Relaxed structures from a DFT study of randomly placed N atoms on Cu sites in CuAl (C2/m); 6.0 per 100 lattice sites, or 12% of the Cu sites

They can include metastable forms, forms that only their symmetry keeps from distorting, and reference structures, such as a clean host or a free molecule. Many lattices were held, and may come from another functional. Learned potentials proposed many of the starting structures, and made any amorphous part.

A periodic cell (100 Al, 88 Cu and 12 N atoms), relaxed in PBEsol with the lattice free:
200
Lattice="-1.7198 6.0235 11.1085 4.0025 12.172 -5.5625 -14.1845 1.9192 -5.6954" pbc="T T T"
Cu -7.83 14.004 -9.591
Al -10.182 9.878 -8.768
Al -10.046 14.103 -8.521
Al -8.378 11.758 -8.268
Al -6.239 13.122 -7.769
Cu -11.924 10.036 -7.057
N -6.867 11.347 -7.14
Cu -10.326 7.996 -6.976
Cu -10.346 12.054 -6.865
Cu -10.277 16.11 -6.904
Cu -11.888 5.994 -6.763
Cu -4.314 14.053 -6.813
Cu -8.106 8.072 -5.702
Al -9.558 10.035 -5.65
Al -9.452 14.129 -5.703
Al -9.564 6.038 -5.55
Al -12.647 8.038 -5.559
Al -6.633 10.154 -5.626
Al -3.496 12.096 -5.634
Al -0.654 12.106 -5.63
Cu -8.049 12.153 -5.583
Cu -14.038 2.026 -5.421
Al -12.554 3.992 -5.353
Al -6.588 14.201 -5.345
Cu -11.829 10.214 -4.574
Cu -5.877 8.091 -4.496
Cu -4.267 5.92 -4.358
Al -2.051 9.998 -4.388
Cu 0.347 10.209 -4.422
Cu -11.73 14.216 -4.425
Cu -10.165 16.21 -4.358
Cu -10.382 8.05 -4.272
Cu -4.445 10.12 -4.345
Cu -10.203 12.094 -4.322
Cu -5.823 12.159 -4.207
Cu -4.145 14.165 -4.232
Cu -10.252 4.069 -4.13
Cu -11.846 6.069 -4.075
Cu 1.926 12.18 -4.138
Al -8.049 8.422 -3.254
Al -8.062 3.589 -3.055
Al -14.054 5.694 -3.126
Al -2.006 5.986 -3.083
Al -7.951 12.091 -3.074
Al -1.796 14.357 -3.096
Al -7.898 16.169 -3.066
Al -4.052 8.07 -2.92
Al -3.773 12.043 -2.904
Al -9.88 14.129 -2.906
Al -0.173 8.269 -2.787
Al -6.241 6.026 -2.711
Al 1.915 6.039 -2.747
Al 2.017 10.149 -2.725
Al -0.123 12.055 -2.675
Al -11.991 12.219 -2.672
Al 1.892 14.186 -2.657
Al -11.948 16.029 -2.658
Al -4.266 4.018 -2.59
Al -9.556 6.112 -2.584
Al -10.35 9.901 -2.644
Al -5.969 14.138 -2.572
Al -12.087 3.873 -2.503
Al -6.018 10.195 -2.521
Al -6.208 1.67 -2.432
Al -12.353 7.894 -2.422
N -7.822 6.885 -2.131
Cu -9.878 3.899 -1.387
Cu -3.866 6.048 -1.435
Cu -2.167 8.006 -1.436
Cu -3.722 10.047 -1.384
Cu -8.198 10.115 -1.44
Cu -9.767 12.081 -1.401
Cu -3.733 14.194 -1.447
Cu -9.728 16.147 -1.389
Cu -8.103 18.172 -1.387
Cu -3.849 2 -1.262
N -11.618 9.278 -1.277
Cu -2.107 12.442 -1.276
Cu -8.102 14.101 -1.341
Cu 2.248 12.175 -1.249
Cu -2.228 4.107 -1.11
Al -13.442 9.792 -0.705
Al -1.412 10.241 -0.451
Al -7.751 7.781 -0.416
Al -13.547 6.105 -0.263
Cu 0.09 8.122 -0.29
Al -7.619 4.098 -0.222
Cu 0.048 12.563 -0.158
Cu -12 16.151 -0.181
Al -10.531 5.977 -0.087
Cu -6.021 9.845 -0.071
Cu -11.947 12.048 -0.097
Al -7.334 12.03 -0.122
Al -4.5 12.017 -0.107
Al -10.525 14.075 -0.097
Cu -5.881 14.084 -0.083
Al -1.413 14.59 -0.132
Al -7.291 16.101 -0.139
Cu -5.887 18.138 -0.065
Al -1.425 1.967 -0.017
Cu -6.042 2.077 -0.023
Cu -12.041 4.024 -0.009
Al -1.285 6.102 -0.016
Al -4.509 7.953 -0.04
Al -10.397 9.943 -0.004
Al -4.3 16.164 -0.034
Al -10.484 18.125 -0.022
Cu 0.078 4.051 0.104
Al 1.559 14.383 0.134
Cu -11.995 7.875 0.184
Al 1.344 10.309 0.195
Al -4.78 4.225 0.426
N -4.912 6.158 0.402
Cu -2.061 8.232 1.045
N -0.366 10.946 0.999
Cu -8.176 9.946 1.115
Cu -3.65 14.006 1.116
Cu -8.105 18.042 1.11
Cu -3.745 1.921 1.175
Cu -8.287 6.002 1.247
Cu -3.783 10.038 1.196
Cu -9.79 12.021 1.226
Cu -9.703 16.013 1.159
Cu -9.752 4.017 1.326
Cu -9.831 7.951 1.29
Cu -14.206 8.114 1.268
Cu -8.063 14.049 1.269
Cu -2.109 4.03 1.469
Cu -3.236 6.161 1.53
Cu -2.236 16.158 1.712
Al -5.935 6.143 2.007
Al 0.19 8.381 2.23
N -5.634 4.221 2.294
Al -1.631 10.294 2.317
Al 0.262 15.8 2.347
Al -11.927 11.992 2.448
Al 0.275 12.161 2.398
Al -5.772 14.232 2.4
Al -5.775 17.922 2.404
Al -5.87 9.965 2.461
Al -11.896 8.021 2.617
Al -1.836 13.918 2.639
Al -14.01 6.054 2.684
Al -7.968 8.021 2.7
Al -7.854 11.928 2.671
Al -7.592 4.092 2.754
Al -13.856 10.033 2.786
Al -3.841 12.021 2.828
Al -7.725 16.12 2.793
Al -3.744 8.153 2.905
Al -9.928 14.003 2.886
Al -10.001 5.971 2.988
Al -9.914 10.024 2.965
N -5.814 16.079 3.021
Al -3.985 4.343 3.24
Al -1.594 6.431 3.338
N 0.182 6.926 3.397
N 0.544 17.267 3.494
Al -4.042 16.208 3.672
Cu -5.96 7.845 3.851
Cu -5.946 11.909 4.142
Cu -7.685 13.945 4.077
Cu -1.672 4.086 4.208
Cu -7.785 6.058 4.175
Cu 0.088 10.16 4.163
Cu -1.615 11.926 4.172
Cu 0.026 14.072 4.207
Cu -1.612 15.992 4.215
N -2.515 7.812 4.293
Cu -13.688 8.003 4.346
Cu -7.593 9.937 4.312
Cu -12 10.015 4.28
N -3.848 14.915 5.109
Al -2.175 9.502 5.224
Al 0.792 16.463 5.236
Al -5.402 13.917 5.353
Al -5.712 5.888 5.481
Cu -9.843 9.989 5.538
Cu -3.76 11.553 5.465
Al -8.4 12.019 5.5
Al -2.309 13.886 5.485
Cu -3.839 4.388 5.611
N -4.993 7.706 5.612
Al -5.242 9.633 5.589
Al 0.783 12.105 5.569
Al -11.339 7.994 5.663
Al -8.388 7.951 5.667
Al -3.252 6.889 5.766
Cu -1.596 4.295 6.708
Cu 0.007 9.85 6.656
Cu -1.597 11.935 6.779
Cu 0.042 14.141 6.81
Cu -7.657 5.952 6.937
Cu -7.683 10.015 6.854
Cu -1.654 8.05 7.227
Cu -6.049 7.888 7.29
Al -3.743 8.415 8.227
Al -5.124 5.927 8.579
Al -1.705 10.136 8.663
Al -1.907 6.163 8.814

A periodic cell (100 Al, 88 Cu and 12 N atoms), relaxed in PBEsol with the lattice free:
200
Lattice="10.0053 -5.9535 -5.5731 -3.9628 -12.0551 5.7266 -10.2383 -1.9149 -11.2528" pbc="T T T"
N -1.28 -7.18 -15.372
Al -2.334 -6.182 -14.17
Al -0.125 -7.885 -14.094
Al -2.284 -9.857 -14.046
Al -2.202 -13.864 -13.915
Al -4.292 -7.981 -13.766
Cu -0.505 -5.873 -12.725
Cu -0.448 -9.866 -12.599
Cu -6.393 -3.949 -12.548
Cu -2.01 -11.892 -12.395
Cu -2.007 -7.897 -12.316
Al 3.207 -7.415 -11.361
Cu 1.588 -9.345 -11.326
Al -5.678 -13.99 -11.154
Al -5.651 -5.958 -11.165
Al -8.795 -4.022 -11.16
Cu -4.23 -16 -11.115
Al -2.736 -13.95 -11.088
Cu -4.213 -11.948 -11.145
Al 0.426 -11.654 -11.144
Al -5.694 -9.94 -11.144
Al -2.8 -9.902 -11.081
Cu -4.233 -7.929 -11.105
Al -2.715 -5.905 -11.095
Al 0.197 -7.246 -10.81
Cu -0.489 -9.714 -9.975
N 0.723 -5.552 -10.005
Cu -6.432 -3.953 -9.985
Cu -0.303 -13.78 -9.892
Cu -8.122 -2.012 -9.924
Cu -6.457 -16.032 -9.828
Cu -1.913 -15.929 -9.799
Cu -8.065 -13.989 -9.787
Cu -6.418 -11.969 -9.812
Cu -2.031 -11.888 -9.787
Cu -8.008 -9.968 -9.769
Cu -6.409 -7.942 -9.783
Cu -2.028 -7.867 -9.671
Cu -7.967 -5.961 -9.724
N 3.395 -10.154 -8.751
Al 1.589 -9.751 -8.675
Al 2.011 -6.021 -8.709
Al -0.103 -4.366 -8.706
Al -4.197 -4.002 -8.699
Al -4.127 -15.963 -8.595
Al -4.134 -11.916 -8.56
Al -10.187 -5.942 -8.595
Al 2.067 -13.709 -8.481
Al -10.14 -9.93 -8.541
Al -4.19 -7.727 -8.543
N 1.812 -7.863 -8.389
Al -6.166 -13.971 -8.324
Al -0.174 -11.856 -8.268
Al -2.157 -13.966 -8.208
Al -6.203 -9.949 -8.223
Al 3.669 -8.277 -8.204
Al -8.266 -3.945 -8.221
Al -8.263 -15.98 -8.101
Al -2.174 -9.876 -8.075
N -4.182 -5.815 -8.106
Al -2.186 -17.881 -7.98
Al -8.225 -12.018 -7.956
Al -8.144 -7.9 -7.99
Al -0.076 -7.821 -7.996
Al -2.274 -5.89 -8.034
Al 3.859 -11.758 -7.856
Al -6.086 -5.86 -7.944
Cu 0.114 -14.048 -6.988
Cu -10.536 -12.018 -6.981
Cu -12.089 -9.986 -6.962
Cu -4.261 -14.036 -6.886
Cu 5.729 -7.872 -6.871
Cu 1.755 -4.221 -6.937
Cu -4.361 -2.13 -6.922
Cu -5.974 -16.008 -6.845
Cu 1.838 -15.852 -6.836
Cu -12.041 -14.033 -6.799
Cu -5.908 -11.929 -6.793
Cu -4.258 -9.901 -6.773
Cu -10.28 -7.832 -6.841
Cu 7.743 -6.297 -6.754
Cu -6.212 -3.677 -6.792
Cu 0.025 -9.987 -6.675
Cu -5.931 -8.007 -6.696
Cu -0.106 -5.741 -6.699
Cu 1.654 -12.017 -6.648
N -1.096 -17.799 -6.456
Al -9.769 -9.981 -5.851
Cu -2.029 -14.203 -5.753
Al -1.083 -3.472 -5.785
Al -0.449 -16.191 -5.698
Al -9.602 -13.912 -5.676
Al -3.459 -12.056 -5.653
Al -3.421 -16.248 -5.599
Cu -8.183 -15.957 -5.554
Al -6.744 -13.914 -5.607
Al -12.786 -12.011 -5.564
Al -3.987 -4.159 -5.582
Cu -2.11 -9.996 -5.481
Al 5.308 -9.965 -5.518
Al 2.355 -9.924 -5.473
Al -3.563 -7.83 -5.514
Cu -7.966 -7.464 -5.467
Al 2.309 -6.129 -5.544
Cu 3.892 -4.049 -5.506
Al 2.59 -14.045 -5.408
Al -0.628 -12.152 -5.371
Cu 3.91 -11.996 -5.397
Cu 3.793 -7.998 -5.4
Al -0.703 -7.891 -5.383
Al 5.319 -6.01 -5.421
Cu -2.153 -5.783 -5.45
Al -6.644 -9.895 -5.316
Al -6.547 -5.205 -4.91
N -8.353 -10.368 -4.738
Cu 1.683 -3.952 -4.361
Cu -4.428 -1.961 -4.361
Cu 1.819 -16.127 -4.312
Cu -4.222 -14.175 -4.329
Cu -10.616 -12.08 -4.327
Cu -5.695 -12.062 -4.296
Cu 7.757 -10.045 -4.259
Cu 0.114 -5.866 -4.258
Cu -6.046 -15.88 -4.224
Cu 6.141 -12.073 -4.191
Cu 0.07 -10.013 -4.155
Cu 6.071 -8.053 -4.203
Cu 5.967 -3.977 -4.2
Cu 1.758 -12.006 -4.112
Cu -4.222 -9.918 -4.132
Cu -5.819 -7.772 -4.121
Al -8.085 -12.09 -4.008
Cu 1.589 -7.998 -4.004
Cu -4.191 -5.994 -3.971
Cu 0.231 -17.947 -3.93
Al -2.071 -2.001 -3.503
Al -1.79 -14.319 -3.398
Al -9.554 -9.939 -3.237
Al 4.022 -15.986 -3.089
Al -1.926 -5.467 -3.094
Al -10.045 -14.045 -2.905
Al -3.824 -12.139 -2.881
Al 4.018 -12.089 -2.893
Al -1.936 -10.228 -2.899
Al 3.947 -8.049 -2.902
Al 3.914 -4.1 -2.945
Al 1.832 -14.139 -2.795
Al 2.225 -18.035 -2.726
N -0.071 -14.228 -2.695
Al -6.269 -13.926 -2.657
Al -3.975 -3.864 -2.708
Al 1.917 -10.054 -2.623
Al 1.812 -5.963 -2.622
Al -6.069 -10.078 -2.502
Al 5.949 -10.054 -2.485
Al -3.501 -7.99 -2.497
Al 0.025 -3.796 -2.48
Al 5.907 -14.226 -2.409
Al -0.079 -12.319 -2.374
N -1.928 -3.63 -2.418
Al 0.027 -16.103 -2.268
Al -0.405 -7.97 -2.233
Cu -9.314 -11.99 -1.911
N -2.01 -6.823 -1.83
Cu -3.424 -14.24 -1.681
Cu -3.841 -10.151 -1.27
Cu 3.754 -14.075 -1.212
Cu 2.198 -12.073 -1.182
Cu -2.195 -12.02 -1.154
Cu 3.843 -10.048 -1.187
Cu 2.128 -8.02 -1.172
Cu 3.817 -6.053 -1.242
Cu -3.996 -5.991 -1.192
Cu 2.336 -16.16 -1.068
N -5.302 -13.924 -1.08
Cu 2.232 -4.055 -1.086
Al -1.925 -2.728 -0.66
Al -1.441 -14.12 -0.105
Al -4.674 -12.37 -0.126
Al -7.544 -12.15 -0.075
Al -1.515 -6.17 -0.071
Cu -5.993 -10.232 -0.024
Al -1.567 -9.917 0.021
Cu -0.075 -0.232 -0.009
Al 4.554 -16.192 0.143
Al 1.417 -14.081 0.134
Cu -0.002 -12.031 0.11
Cu -0.012 -4.102 0.142
Al 1.476 -10.061 0.208
Al -4.528 -8.213 0.158
Cu 0.049 -8.079 0.255
Al 1.459 -6.046 0.253
Cu -2.162 -12.143 1.314
Cu -3.761 -13.97 1.499
Cu -2.158 -7.997 1.513
Al 0.018 -12.039 2.658
Al -2.274 -10.144 2.697
N -4.162 -10.233 2.846
Al -1.891 -14.075 2.897
Al -4.138 -12.105 3.226

A periodic cell (100 Al, 88 Cu and 12 N atoms), relaxed in PBEsol with the lattice free:
200
Lattice="8.0759 8.0885 5.6635 7.7453 -0.024 -11.1262 -8.128 12.1793 -5.6562" pbc="T T T"
Al -0.272 11.821 -14.283
Al 3.532 16.136 -13.769
Al 1.781 9.998 -13.706
Al 1.231 14.363 -13.653
Al 3.442 12.311 -13.599
Cu -2.128 12.104 -12.717
Cu 3.919 6.06 -12.606
Cu -0.415 9.98 -12.573
Cu 5.515 4.038 -12.536
Cu 5.642 12.142 -12.488
Cu 5.573 16.19 -12.424
Cu 3.83 10.334 -12.308
Cu 4.278 14.104 -12.139
N 1.852 15.256 -12.046
Al 6.194 9.845 -11.614
Al 0.057 12.097 -11.467
Al 6.304 2.042 -11.273
Al 6.132 6.222 -11.292
Al 3.322 8.003 -11.162
Al 0.408 8.056 -11.239
Cu 1.751 10.192 -11.154
Cu 7.765 0.074 -11.074
Al 2.107 13.512 -11.135
Al 6.518 14.152 -11.127
Al 6.311 18.202 -11.096
Cu 7.788 8.07 -11.02
Al 3.219 16.132 -11.05
Cu -1.989 12.084 -10.085
Cu 5.555 4.05 -9.981
Cu -0.385 10.05 -9.992
Cu 5.587 12.029 -10.008
Cu 3.952 9.998 -9.892
Cu 3.865 18.199 -9.871
Cu 5.64 8.21 -9.769
Cu -0.382 13.98 -9.838
Cu 5.571 16.099 -9.843
Cu 3.964 14.097 -9.684
Al -4.119 12.011 -8.961
Al 7.757 4.479 -8.818
Al 1.827 6.003 -8.753
Al 1.797 10.048 -8.578
Al 7.816 12.02 -8.578
Al 7.865 16.109 -8.582
Al 5.55 6.104 -8.511
Al 7.829 8.118 -8.504
Al 1.809 14.148 -8.504
N 3.648 6.052 -8.407
Al -0.114 8.079 -8.364
Al -0.19 12.005 -8.387
N 9.689 12.054 -8.416
Al 6.111 2.02 -8.336
Al -2.169 10.139 -8.276
Al 3.71 11.997 -8.314
Al 5.862 13.998 -8.316
Al 5.694 18.103 -8.347
Al 3.766 4.118 -8.186
Al 5.752 10.252 -8.233
Al 3.755 7.965 -8.053
Al 9.745 13.967 -8.091
Al 3.716 16.155 -8.095
Al 9.765 6.187 -8.035
Al 9.83 10.168 -8.001
Al -2.394 14.13 -7.822
N 7.62 2.961 -7.68
N -1.212 11.179 -7.078
Cu -4.23 10.178 -7.021
N 4.639 11.106 -6.964
Cu 1.52 16.187 -6.984
Cu 1.682 3.939 -6.873
Cu 5.981 4.148 -6.893
Cu 1.695 12.18 -6.886
Cu -0.001 14.192 -6.884
Cu 0.188 6.025 -6.818
Cu 12.017 6.03 -6.785
Cu 7.58 6.068 -6.813
Cu 6.008 8.035 -6.829
Cu 1.671 8.15 -6.798
Cu 7.697 10.002 -6.831
Cu 12.084 10.087 -6.835
Cu 7.641 14.138 -6.838
Cu 6.029 16.125 -6.838
Cu 13.62 8.009 -6.649
Al 8.228 3.67 -5.866
Cu 3.879 3.772 -5.766
Cu 3.844 20.147 -5.762
Al -3.493 8.139 -5.712
Cu -2.097 10.107 -5.655
Al 2.457 10.144 -5.65
Al 2.336 18.183 -5.711
Al 2.455 1.924 -5.591
Al 5.467 1.955 -5.561
Cu -2.015 6.048 -5.636
Al 2.425 5.975 -5.622
Al -0.615 8.113 -5.571
Al 8.356 12.095 -5.607
Al -0.703 12.172 -5.59
Al -3.736 12.313 -5.62
Cu 9.834 14.137 -5.589
Al 2.428 14.227 -5.641
Al 5.313 18.171 -5.569
Cu 9.811 6.045 -5.506
Cu 3.852 8.103 -5.506
Al 8.413 8.052 -5.489
Al 11.305 8.095 -5.479
Cu 9.857 10.072 -5.48
Al 5.348 10.16 -5.51
Cu 3.899 12.239 -5.502
Al 11.3 12.161 -5.517
Al 5.37 14.148 -5.498
Al -0.73 16.193 -5.545
Cu 3.857 16.217 -5.51
Cu -2.144 14.168 -5.401
Al 5.237 5.933 -5.271
Cu -4.341 10.245 -4.434
Cu 0.124 10.16 -4.388
Cu 1.681 12.173 -4.373
N 3.667 5.178 -4.28
Cu 6.02 8.06 -4.251
Cu 7.604 10.104 -4.262
Cu 7.668 14.133 -4.26
Cu 1.671 16.24 -4.282
Cu 0.002 18.252 -4.339
Cu 7.6 6.025 -4.22
Cu 0.158 6.095 -4.191
Cu 1.638 8.088 -4.171
Cu 12.091 10.165 -4.151
Cu -5.948 12.318 -4.178
Cu 0.071 14.202 -4.249
Cu -4.408 14.264 -4.187
Cu 6.066 16.169 -4.178
Cu 13.681 8.087 -4.133
Cu 6.063 12.138 -4.121
Al 3.882 3.482 -3.251
Al -2.097 10.633 -3.284
Al -1.981 5.773 -3.137
Al 7.583 3.888 -2.989
Al 2.316 5.829 -2.989
Al 9.856 6.011 -2.994
Al 3.984 8.222 -2.951
Al 3.939 12.12 -2.987
Al -2.057 14.192 -2.971
Al 3.952 16.194 -2.972
Al 9.895 10.088 -2.949
Al 1.851 10.165 -2.764
Al 1.954 14.211 -2.776
Al 1.88 18.444 -2.766
N 5.67 3.786 -2.708
Al -3.556 8.226 -2.72
Al 7.926 12.08 -2.669
N 3.92 1.586 -2.576
Al 0.126 4.056 -2.624
Al 7.735 8.102 -2.601
Al 11.816 8.083 -2.584
Al -0.018 12.239 -2.577
Al 5.696 5.701 -2.474
Al 5.926 14.143 -2.485
Al -0.067 16.22 -2.542
Al -0.314 7.994 -2.45
N -1.888 9.051 -2.29
Al 2.078 1.434 -2.208
Al 5.945 10.178 -2.245
N 1.272 19.92 -1.558
Cu 9.768 8.026 -1.355
Cu 2.076 8.083 -1.375
Cu 2.225 3.975 -1.289
Cu 8.062 6.015 -1.294
Cu 3.726 10.185 -1.305
Cu 2.185 16.325 -1.267
Cu 2.204 12.188 -1.215
Cu 3.812 14.172 -1.242
Cu 3.702 6.121 -1.066
Cu 8.187 10.044 -1.047
Al 4.518 3.959 -0.053
Cu -0.04 4.15 -0.12
Al 4.494 8.174 -0.1
Cu 0.025 12.081 -0.058
Al 1.544 18.499 -0.077
Cu 5.939 6.037 0.031
Al 1.404 6.107 0.016
Al 4.65 12.124 0.016
Cu 0.081 16.306 0.013
Al 1.447 10.147 0.093
Al 1.557 14.178 0.121
Al 7.491 12.048 0.25
Al 1.387 2.161 0.276
Al 7.18 8.265 0.318
Cu 9.696 8.027 1.155
Cu 3.762 10.168 1.191
Cu 2.231 4.176 1.295
N 5.571 8.9 1.314
Cu 3.837 6.067 1.427
Cu 2.229 8.141 1.39
Cu 3.925 14.319 1.396
Cu 2.309 16.218 1.401
Cu 8.506 10.126 1.594
Al 6.158 10.349 2.406
Al 6.089 5.908 2.649
Al 4.354 8.15 2.658
Al 3.849 12.129 2.651
Al 7.85 8.025 3.037
